DFT results

Calculations on cleavage on the (10-10) plane of hexagonal titanium diboride [P6/mmm] (AlB2-type structure, cut between atomic planes 0.87 Å apart, with B outermost on one side and Ti on the other) with r2SCAN (remark: r2SCAN probably overstates the clean faces' magnetism) yield a maximum local magnetic moment at large rigid separation of 0.36 μB. Calculations on a free-standing 1.84 nm thick (11-20) film of hexagonal cobalt metal [P63/mmc] (15 atomic layers) with r2SCAN on rescaled PBEsol geometries (remark: a lower magnetic state may have been missed) yield a maximum magnetic moment per atomic site of 2.03 μB, a lowest site magnetic moment (largest moment taken as positive) of 1.79 μB and a sum of local magnetic moments per 30-atom cell of 54.96 μB. Calculations on a free-standing 0.85 nm diameter [001] nanowire of tetragonal ditantalum silicide [I4/mcm] (18 atoms per repeat, as Ta12Si6) with PBEsol on rescaled r2SCAN geometries (remark: functionals differ widely on its moments) yield a maximum magnetic moment per atomic site of 0.00 μB. With PBEsol on rescaled r2SCAN geometries, we obtain for a free-standing 0.42 nm diameter [10-10] nanowire of hexagonal titanium [P63/mmc] (4 atoms per repeat) a maximum magnetic moment per atomic site of 1.02 μB and a sum of local magnetic moments per 4-atom cell of 4.08 μB. With PBEsol on rescaled r2SCAN geometries, we obtain for a free-standing 0.44 nm diameter [001] nanowire of tetragonal Al3Hf [I4/mmm] (D022 structure, 8 atoms per repeat, as Al6Hf2) (remark: partly reconstructed from the ideal cut) a maximum magnetic moment per atomic site of 0.14 μB, a lowest site magnetic moment (largest moment taken as positive) of 0.00 μB and a sum of local magnetic moments per 8-atom cell of 0.38 μB. With RPBE on rescaled r2SCAN geometries, we obtain for a free-standing 0.75 nm diameter [100] nanowire of tetragonal Ru2Al3 [I4/mmm] (10 atoms per repeat, as Al6Ru4) (remark: functionals differ widely on its moments) a maximum magnetic moment per atomic site of 0.33 μB, a lowest site magnetic moment (largest moment taken as positive) of -0.06 μB and a sum of local magnetic moments per 10-atom cell of 0.51 μB. With r2SCAN, we obtain for cleavage on the (110) plane of tetragonal titanium monoaluminide [P4/mmm] (L10 structure, cut between atomic planes 1.41 Å apart, with Al outermost on one side and Ti on the other) (remark: r2SCAN probably overstates the clean faces' magnetism) a largest local moment μ_max for a cleavage gap opened by 0.45 Å without relaxation of 0.59 μB, a largest local moment μ_max for a cleavage gap opened by 0.6 Å without relaxation of 0.60 μB, a largest local moment μ_max for a cleavage gap opened by 0.75 Å without relaxation of 0.60 μB, a largest local moment μ_max for a cleavage gap opened by 0.8 Å without relaxation of 0.60 μB, a largest local moment μ_max for a cleavage gap opened by 1.05 Å without relaxation of 0.60 μB and a largest local moment μ_max for a cleavage gap opened by 1.4 Å without relaxation of 0.60 μB. Calculations on a free-standing 0.46 nm diameter [0001] nanowire of Re [P63/mmc] (5 atoms per repeat) with RPBE on rescaled r2SCAN geometries (remark: the relaxation wasn't fully converged) yield a maximum magnetic moment per atomic site of 0.46 μB, a lowest site magnetic moment (largest moment taken as positive) of -0.11 μB and a sum of local magnetic moments per 5-atom cell of 0.76 μB. With r2SCAN, we obtain for a free-standing 0.41 nm diameter [001] nanowire of HfSi2 [Cmcm] (3 atoms per repeat, as HfSi2) (remark: magnetic here, unlike the bulk, perhaps spuriously; functionals differ widely on its moments; another spin state competes) a maximum magnetic moment per atomic site of 0.80 μB, a lowest site magnetic moment (largest moment taken as positive) of 0.03 μB and a sum of local magnetic moments per 3-atom cell of 0.86 μB. With PBEsol on rescaled r2SCAN geometries, we obtain for a free-standing 0.59 nm diameter [2-1-10] nanowire of hexagonal niobium disilicide [P6222] (9 atoms per repeat, as Nb3Si6) (remark: partly reconstructed from the ideal cut; functionals differ widely on its moments) a maximum magnetic moment per atomic site of 0.00 μB. Calculations on cleavage on the (0001) plane of hexagonal tantalum mononitride [P-62m] (ε-phase structure, a cut that shares one atomic plane's atoms between the two sides, with N outermost on one side and Ta and N on the other) with r2SCAN (remark: r2SCAN probably overstates the clean faces' magnetism; this cut was chosen for its relaxed work, and a flat one may break fewer bonds) yield a largest local moment μ_max for a cleavage gap opened by 1.4 Å without relaxation of 0.15 μB, a largest local moment μ_max for a cleavage gap opened by 1.9 Å without relaxation of 0.16 μB, a largest local moment μ_max for a cleavage gap opened by 2.6 Å without relaxation of 0.20 μB, a largest local moment μ_max for a cleavage gap opened by 3.6 Å without relaxation of 0.22 μB and a maximum local magnetic moment at large rigid separation of 0.24 μB.